Calculated properties

Formula & Symmetry & Functional & Result \\
\hline
Ca$_2$Ni$_4$InSb$_3$ & P-4m2 & DFT-r2SCAN & interband contribution to ε$_2$ at 3 eV 7.4; interband contribution to ε$_2$ at 5 eV 6.5 \\
BaCe$_2$NiS$_5$ & I4/mcm & DFT-r2SCAN & volume per atom 23 Å³ per atom \\
FeSb$_3$(PO$_4$)$_6$ & R3 & DFT-HSE06 & maximum absolute site-projected moment within Fe spheres 4.13 μ_B \\
BaCa$_2$Au$_9$ & R-3m & DFT-r2SCAN & ΔE$_f$ -0.6 eV/atom \\